Simulation summary

the reaction SiH4* → SiH3* + H* on Mo(110) precovered with 7.1 F per nm², 1.12 nm² cell
functional: r2SCAN+rVV10//rev-vdW-DF2
remark: the same calculation in rev-vdW-DF2 missed its lab check on clean surfaces' barriers; the layer rearranges into a higher form than its reference, and a lower one may exist; an adsorbed state may be short-lived
activation barrier for the back reaction starting from separately adsorbed products: 0.20 eV

reaction of adsorbed Si2H6 with adsorbed Cl to give adsorbed SiH3SiH2 and adsorbed HCl on Rh(111) pre-covered with 4.0 Cl atoms per nm², A = 1.01 nm²
functional: rev-vdW-DF2
remark: this method missed its lab check on clean surfaces' barriers; an adsorbed state may be short-lived; a bond is so stretched that an adsorbate may be little more than its pieces; the path may rise further; only an estimate, as no saddle converged; further bonds break past the saddle; the top lies below the separated reactants or products
activation barrier for the back reaction starting from separately adsorbed products: 2.19 eV

reaction MoBr* → Mo* + Br* on Si-terminated tetragonal MoSi2(112) precovered with 7.3 Si per nm², A = 1.24 nm²
functional: r2SCAN+rVV10//rev-vdW-DF2
remark: the same calculation in rev-vdW-DF2 missed its lab check on clean surfaces' barriers; the surface itself rearranges; the layer rearranges into a lower form than its reference; the search may have missed a lower arrangement of the layer; only an estimate, as no saddle converged
activation barrier for the back reaction starting from separately adsorbed products: 0.40 eV

Ru(PF3)5* dissociation into Ru(PF3)4* and PF3* on O-precovered Ru(0001) (7.5 O/nm²), A = 1.59 nm²
functional: optB88-vdW//rev-vdW-DF2
remark: the same calculation in rev-vdW-DF2 missed its lab check on clean surfaces' barriers; an adsorbed state may be short-lived
activation barrier for the back reaction starting from separately adsorbed products: 1.90 eV

the reaction Co(CH3NC(CH3)NCH2)* → Co* + CH3NC(CH3)NCH2* on Co/Si-terminated CoSi(100) precovered with 6.8 SiCl per nm², 1.17 nm² cell
functional: RPBE//rev-vdW-DF2
remark: the layer rearranges into a higher form than its reference, and a lower one may exist; an adsorbed state may be short-lived; the layer has a lower arrangement that the search missed; the saddle has no imaginary mode on a rigid slab; the layer rearranges into a lower form than its reference
activation barrier for the back reaction starting from separately adsorbed products: 0.77 eV

reaction Ni(CH2CHCH2)(Cp)* → Ni(cyclo[CCHCHCHCH])(CH2CHCH2)* + H* on Al/Ni-terminated NiAl(110) precovered with 12.8 Al per nm², A = 0.94 nm²
functional: optB88-vdW//rev-vdW-DF2
remark: the same calculation in rev-vdW-DF2 missed its lab check on clean surfaces' barriers; the surface itself rearranges; an adsorbed state may be short-lived
activation barrier for the back reaction starting from separately adsorbed products: 2.38 eV

SiClF(ads) → SiCl(ads) + F(ads) on TiSi2(111) (C54 phase, Si termination, Si precoverage 17.6 nm⁻²), A = 1.36 nm²
functional: rev-vdW-DF2
remark: this method missed its lab check on clean surfaces' barriers; the surface itself rearranges; the layer rearranges into a lower form than its reference; an adsorbed state may be short-lived; the layer has a lower arrangement that the search missed; the search may have missed a lower arrangement of the layer
activation barrier for the back reaction starting from separately adsorbed products: 0.84 eV

SiH2Cl2* dissociation to SiH2Cl* and Cl* on the Ni/Si-terminated NiSi(111) surface with 2.6 preadsorbed Si atoms per nm², A = 1.16 nm²
functional: RPBE//rev-vdW-DF2
activation barrier for the back reaction starting from separately adsorbed products: 1.67 eV
apparent activation barrier, referenced to the gas-phase reactant: 1.19 eV

Al(CH3)3* → Al(CH3)2* + CH3* on Al-terminated θ-CuAl2(001) with 21.9 preadsorbed Cu atoms per nm², A = 1.46 nm²
functional: rev-vdW-DF2
remark: this method missed its lab check on clean surfaces' barriers; the surface itself rearranges; the layer rearranges into a lower form than its reference; an adsorbed state may be short-lived; the layer has a lower arrangement that the search missed; the barrier may be too high, as the path starts above the reactants' lowest state; counts from the reactant's rearranged layer; the top may be too high, as its layer is in a higher form than the reactant's; the layer is metastable; the products may have a lower form, or attract
activation barrier for the back reaction starting from separately adsorbed products: 0.06 eV